## Fd-3m Ge(100) on Cmce LaOS(201)
r2SCAN+rVV10 results
interfacial work of separation: 1.24 J m-2
minimum interfacial distance: 1.89 Å
interface dipole (ID): 1.16 eV

## R3m GeTe(11-20) on P42/nmc ZrO2(001)
r2SCAN+rVV10 results
interfacial work of separation: 0.340 J m-2
minimum interfacial distance: 2.22 Å
interface dipole (ID): 0.0960 eV

## RuO2(100)/TlF(100) Schottky contact
r2SCAN+rVV10 with HSE06 band edges results
remark: this method failed a lab check: a barrier's change between two metals on one substrate
ΦBn: 2.40 eV
ΦBp: 1.10 eV

## Fm-3m ScAs(100) on P4/nmm WO3(001)
r2SCAN+rVV10 results
remark: this method failed a lab check: work of separation
interfacial work of separation: 0.940 J m-2